formula  symmetry  method  remark  result
Ti2Ga  I4/mmm, no. 139  DFT-r2SCAN  -  net moment 0.00 μB/atom
Fm-3m Au(111) on Fm-3m Cs2ZrCl6(111)  -  r2SCAN+rVV10  this method failed a lab check: work of separation  work of separation 0.373 J/m²
trigonal La2O3(0001)/Ac2O3(0001) junction, coincidence cell 2  -  r2SCAN+rVV10 with HSE06 band edges  -  valence offset (film less substrate) -0.157 eV; conduction offset (film less substrate) 0.236 eV
Pt(110)/monoclinic Ga2O3(100)  -  r2SCAN+rVV10  this method failed a lab check: work of separation  work of separation 1.09 J/m²